Simulation summary

alpha-GaN, Nb_Ga, charge 0, spin 1, about C3v symmetry, nucleus: N with 4 Ga at 1.94 to 1.96 Å, 5.07 Å from the atom with the most spin, mean of 3 alike by PBEsol on HSE06 geometries => isotropic ¹⁴N hyperfine coupling a 2.38 MHz, axial ¹⁴N hyperfine coupling b (A∥ = a + 2b) 0.10 MHz, quadrupole coupling eQVzz/h of ¹⁴N -0.01 MHz, net spin on the atom (in its Voronoi cell) 0.006 electrons
wurtzite AlN, Zn_Al-Be_Al complex, charge -1, spin 1/2, about Cs symmetry, nucleus: N with 4 Al at 1.88 to 1.90 Å, 2.92 Å from the atom with the most spin, mean of 2 alike by r2SCAN on HSE06 geometries (remark: in a test radical the isotropic part was over 25% off the all-electron value) => isotropic ¹⁴N hyperfine coupling a 2.90 MHz, axial ¹⁴N hyperfine coupling b (A∥ = a + 2b) 1.88 MHz
h-BN (P63/mmc), N on B's site next to interstitial H, at the measured lattice, charge 0, spin 1/2, about Cs symmetry, nucleus: N with 2 N at 1.40 Å, part of the defect and with the most spin by r2SCAN on HSE06 geometries (remark: in a test radical the isotropic part was over 25% off the all-electron value) => isotropic ¹⁴N hyperfine coupling a 61.1 MHz, axial ¹⁴N hyperfine coupling b (A∥ = a + 2b) 40.7 MHz
beta-Si3N4, Hg_Si, charge -3, spin 1/2, about Cs symmetry, nucleus: N with 2 Si at 1.64 Å and 1 Hg at 2.42 Å, 2.42 Å from the atom with the most spin, mean of 2 alike by DD-PBE0 on HSE06 geometries (remark: this charge is never the stable one) => isotropic ¹⁴N hyperfine coupling a 4.61 MHz, axial ¹⁴N hyperfine coupling b (A∥ = a + 2b) 1.90 MHz, quadrupole coupling eQVzz/h of ¹⁴N -1.66 MHz, net spin on the atom (in its Voronoi cell) 0.035 electrons